Simulation summary

Calculations on rhombohedral FeTi2ScO6 [#146] with MACE-MPA-0 (machine-learned potential) yield a GH of 46.38 GPa, a Hill-averaged Young's modulus of 127.0 GPa, a c11 of 254.8 GPa, a c12 of 141.4 GPa, a c13 of 122.9 GPa and a c33 of 192.4 GPa.
Calculations on tetragonal NiK2O2 [#139] (under biaxial strain of -3% in the (001) plane) with PBEsol yield a lowest zone-center optical phonon frequency (negative if imaginary) of 89.80 1/cm.